HSE06 run on cubic diamond (carbon), substitutional cadmium atom, charge 0, spin 1, about C3v symmetry, nucleus: C with 4 C at 1.51 to 1.55 Å, 2.28 Å from the atom with the most spin, mean of 3 alike finished: principal ¹³C hyperfine coupling constant of smallest magnitude = 10.5 MHz, intermediate-magnitude principal value of the ¹³C hyperfine tensor = 10.7 MHz, ¹³C hyperfine principal value Azz (largest in magnitude) = 16.4 MHz, core spin-polarisation contribution to the ¹³C Fermi contact term = -1.71 MHz